Computed values

Hf0.25Zr0.75O2 (polar orthorhombic Pca2₁) doped with Sc on 12.5% of the cation sublattice and charge-balanced by vacancies on 3.12% of O sites, zero pressure, single Zr21Hf7Sc4O62 SQS realization, uniform (no nucleation or domain walls) switching through the tetragonal phase by r²SCAN+rVV10 (remark: not checked against measurements) → end-point energy difference of the switching path (final minus initial) at fixed dopant arrangement 5.2 meV per formula unit, spontaneous polarization P_s (half the switched charge along c) 41.1 μC cm⁻²
polar Pca2₁ HfO2 with cation-site fractions of 6.25% Y and 6.25% Ta, +2% biaxially strained (001) film, disorder represented by a single Hf28Y2Ta2O64 SQS, concerted polarization flip along the tetragonal pathway by LDA (remark: not checked against measurements; the tetragonal structure is no minimum here, so the path may pass by others) → end-point energy difference of the switching path (final minus initial) at fixed dopant arrangement -3.4 meV per formula unit, spontaneous polarization P_s (half the switched charge along c) 50.1 μC cm⁻²